Computed values

formula & symmetry & method & remark & energy of formation [eV/atom] \\
\hline
ordered TiSi$_{0.5}$Ge$_{0.5}$ & No. 12 & r²SCAN & doubtful: it includes the strain energy of another functional's geometry & -0.50 \\